First-principles data

DFT (r2SCAN) run on ordered Mg0.25Hg0.75S0.5Se0.5 (#160), under biaxial strain of +1% in the (0001) plane finished: E_strain = 1.450 meV per atom, mean biaxial stress (tension positive) = 0.886 GPa
hybrid DFT (HSE06) run on Rb2AgCrI6 (#164), moments aligned ferromagnetically finished: largest on-site spin moment = 3.231 μ_B
SevenNet-l3i5 (machine-learned potential) run on UNi6Ge6 (#191) finished: cell volume per atom = 14 Å³ per atom
DFT (r2SCAN) run on Ta3Pd (#65) finished: DOS near EF (about ±0.2 eV) = 0.931 states/eV per atom, average electron speed at the Fermi level = 4.076 10⁵ m/s
MGGAC run on D023 MnPd3 finished: DOS near EF (about ±0.2 eV) = 0.658 states/eV per atom, spin polarisation of the electronic states near the Fermi level = -36.82 %, largest on-site spin moment = 4.242 μ_B [experimental value: ordered moment 4.1 μB (long-period Cu3Au-type superlattice, powder, for Mn, neutron diffraction)]
DFT (r2SCAN) run on Li7Nb12N24 (#2) finished: B0 = 91 GPa
DFT (PBEsol) run on gamma-Nb4N3, sheared by +4.5% between the [001] and [100] axes finished: DOS near EF (about ±0.2 eV) = 0.389 states/eV per atom, E_strain = 7.269 meV per atom, σ_shear = 4.528 GPa
rVV10 run on XeC2O4F2 (#12) (remark: doubtful) finished: mh* (harmonic average over directions) = 4.947 m₀